Calculated properties

1. C16H15F3N2S in P-1: r²SCAN+rVV10 field gradient Vzz (S) 21.1 ×10²¹ V/m², field gradient's asymmetry (S) 0.60, quadrupole coupling size (S) 35.3 MHz, highest NQR line (S) 18.7 MHz
2. Cs2Zn3NpF12 in R-3m: r²SCAN+U energy above hull 29 meV/atom, density 4.92 g/cm³
3. Cs2Li2TiSe4 in C222: r²SCAN+rVV10 elastic constant (C44) 13.4 GPa, elastic constant (C55) 11.2 GPa, elastic constant (C66) 13.6 GPa
4. K4Pu3HfTe8 in R-3m: r²SCAN+rVV10 states at the Fermi level 0.53 per eV per atom